Simulation summary

| formula | system | theory | remark | result |
|---|---|---|---|---|
| amorphous La0.4Hf0.33Al0.27O1.665 | - | r2SCAN+rVV10 | a learned potential made the glass; this method failed its lab check; its conductivities tend to be low | AF thermal conductivity at 100 K 0.382 W/(m·K); AF thermal conductivity at 150 K 0.525 W/(m·K); AF thermal conductivity at 200 K 0.630 W/(m·K); AF thermal conductivity at 250 K 0.704 W/(m·K); AF thermal conductivity at 400 K 0.822 W/(m·K); AF thermal conductivity at 500 K 0.858 W/(m·K) |
| amorphous Si81Sr19 oxynitride with 38% N | - | r2SCAN+rVV10 | a learned potential made the glass | average Z*(N) -2.17 e; average Z*(O) -1.87 e; average Z*(Si) 3.15 e; average Z*(Sr) 2.48 e |
| amorphous HfAl2O5 | Ru on Al's site | HSE | this method failed its lab check; a learned potential made the glass | site-to-site spread (1σ) of the (+3/+2) transition level above the valence band maximum 0.30 eV; site-to-site spread (1σ) of the (+2/+1) transition level above the valence band maximum 0.40 eV; site-to-site spread (1σ) of the (+1/0) transition level above the valence band maximum 0.44 eV; site-to-site spread (1σ) of the (0/-1) transition level above the valence band maximum 0.42 eV |
| amorphous La0.8Ti0.2O1.6 | - | r2SCAN+rVV10 | a learned potential made the glass | Cahill-Pohl minimum thermal conductivity at 300 K 0.75 W/(m·K); Cahill-Pohl lower limit to the thermal conductivity at high T 0.81 W/(m·K); longitudinal acoustic (LA) sound velocity v_LA 4.64 km/s; transverse elastic wave velocity 2.30 km/s |